Calculated properties

According to r2SCAN, rhombohedral FeB2 in R-3m has a largest local moment of 1.59 Bohr magnetons, a saturation magnetic polarisation J_s of 0.00 T, an abs((N_↑ − N_↓)/(N_↑ + N_↓)) at E_F of 0.00 % and an energy gain of the FM state over the most stable alternative spin configuration of -7 meV per magnetic atom.
At the r2SCAN+U level, cubic NiI2O6 in Pa-3 shows a formation energy of -0.6 eV/atom. Experiment gives NiI2O6 (phase not stated) a formation enthalpy of -0.5999 eV/atom (298 K).
At the r2SCAN+U level, monoclinic TiO in C2/m (no spin) shows a formation energy of -2.6 eV/atom. When TiO (monoclinic, C2/m) is measured, the formation enthalpy is -542.7 kJ/mol (298 K).
At the r2SCAN+rVV10 level, Ga6Te5Se in P-62m shows a formation energy of -0.5 eV/atom.
According to r2SCAN, the (101) facet of tetragonal CuPt in P4/mmm has a workfunction of 5.3 eV.
According to RPBE, the (110) surface of Ru2VSi in Fm-3m (slab: large) has a carbon adsorption energy calculated with the RPBE functional of 1.77 eV, an oxygen adsorption energy calculated with the RPBE functional of -0.96 eV and a ΔE_C* − ΔE_O* (RPBE) of 2.73 eV.
According to HSE06, triclinic Sn3HfMg2I14 in P1 has a magnetic moment of 0.0 μB/atom.
According to PBEsol, rhombohedral Ti3RbN4 in R-3m has a volume per atom of 11 A^3/atom.
According to r2SCAN, Ti7TaAu8 in P4mm has a magnetic moment of 0.0 μB/atom.
According to HSE06, orthorhombic GaAs in Pnma has a calculated energy gap of 0.9 eV. Experiment gives GaAs (phase not stated) a band gap of 1.4 eV (direct, absorption edge).
At the r2SCAN level, orthorhombic GaInO3 in Pnma shows a calculated smallest direct gap of 2.40 eV. Measurements on GaInO3 (β-Ga2O3 type, C2/m) find a band gap of 3.3 eV (approximate).
According to HSE06, orthorhombic Cs3SbO4 in Pnma has a calculated energy gap of 4.6 eV.
According to HSE06, orthorhombic V5Ag8Na2Rb3Cs2O20 in I222 has a calculated energy gap of 3.1 eV.
At the r2SCAN level, InAlP2 in Cm shows a crystallographic density D_x of 3.68 g cm⁻³, a ΔE vs. competing phases of 23 meV/atom and an energy of cohesion of 3.73 eV/atom.
At the HSE06 level, tetragonal Li8Zn4GaGe2VS16 in I-4 shows a calculated energy gap of 2.3 eV.
At the r2SCAN level, cubic Pd6LaLiB in F-43m shows a bulk modulus of 130 GPa.